Simulation summary

Calculations on BST50 in P63/mmc, No. 194 with r²SCAN+rVV10 yield a volume of 13.0 Å³/atom.
With r²SCAN, of the electrons alone, at long wavelengths, we obtain for AgInGeSe4 in I-4, No. 82 a refractive index of 2.758 and a birefringence of 0.073.
With r²SCAN+rVV10, we obtain for KTl2TaSe4 in I-42m, No. 121 a volume of 30.7 Å³/atom.
With r²SCAN+rVV10, we obtain for V3RhH in P42/mmc, No. 131 a volume of 11.1 Å³/atom.
With r2SCAN, we obtain for Nd2TiO2Se3 in C2221, No. 20 an electronic permittivity of 8.01, a lowest optical vibration of 31 cm⁻¹, a highest vibration at Γ, with the longitudinal shift of 597 cm⁻¹, a largest principal refractive index of 3.05 and a largest principal Born charge of Ti of 6.42 e.
With PET-OMAD, Reuss's bound at 300 K (on a structure that the potential relaxed and DFT didn't), we obtain for LiHgCd2 in Cmcm, No. 63 a Reuss bulk modulus at 300 K by a learned potential of 31 GPa.
With r2SCAN, we obtain for CaYGa2Si2 in P-6m2, No. 187 a volume of 20.6 Å³/atom.
Calculations on strontium bromide in Pca21, No. 29 with r2SCAN yield a largest coupling of a longitudinal thickness vibration of 8.1 %, a largest longitudinal piezoelectric strain coefficient of 13.1 pC/N, a largest longitudinal piezoelectric stress coefficient of 0.50 C/m², a largest transverse coefficient e31,f of a clamped film of 0.17 C/m², a largest longitudinal piezoelectric voltage coefficient of 165.2 mV m/N and a largest harvesting figure e31,f²/ε of 0.4 GPa.
Calculations on CsHfO(AsO4) in Pna21, No. 33 with r2SCAN yield a magnetic moment of 0.00 μB/atom.
With r2SCAN, we obtain for AgMoO2(AsO4) in Pbca, No. 61 a magnetic moment of 0.00 μB/atom.
With strained cells' levels (r²SCAN, without spin-orbit coupling), we obtain for CuBe2BS4 in Pc, No. 7 (temperature: 300, bands: hse06, carriers: holes, doping: 19) a holes' deformation potential of 1.7 eV.
Calculations on SrAl2As2 in P63/mmc, No. 194 (temperature: 300, grain: 50) with r²SCAN+rVV10 yield a lattice thermal conductivity in its best direction at 300 K by the Boltzmann equation in r2SCAN of 12.41 W/(m K), a mean lattice thermal conductivity with one isotope of each element at 300 K by the Boltzmann equation in r2SCAN of 10.96 W/(m K), a share of the heat-carrying phonons' scattering that is by four-phonon collisions at 300 K by the Boltzmann equation in r2SCAN of 7 %, a free path beyond which half of the heat is carried at 300 K by the Boltzmann equation in r2SCAN of 46.0 nm and a share of the lattice thermal conductivity in r2SCAN with dispersion forces at 300 K that is left in grains of 50 nm of 49 %.
With r2SCAN, we obtain for SrErGa in Pnma, No. 62 a formation energy of -0.43 eV/atom.
With r²SCAN+rVV10, we obtain for Ir3Te4 in C2/m, No. 12 a density of 11.65 g/cm³, an energy above competing phases of 169 meV/atom, a cohesive energy of 4.81 eV/atom and a states at Fermi level of 0.45 per eV per atom.
With HSE06, we obtain for Na4CdP2 in R-3m, No. 166 a theoretical least direct gap of 1.62 eV.
With PBEsol, we obtain for ordered PtCd0.5Zn0.5 in P4/mmm, No. 123 a phonon-limited resistivity at 300 K along the best direction of 3.41 μΩ cm, a ratio of the highest to the lowest resistivity by direction of 1.70, a phonon-limited resistivity at 77 K by Ziman's formula of 0.95 μΩ cm, a rise of the phonon-limited resistivity with temperature at 300 K of 0.35 % per K, a Drude lifetime of the electrons at 300 K of 24.4 fs and a plasma energy in PBEsol of 6.53 eV.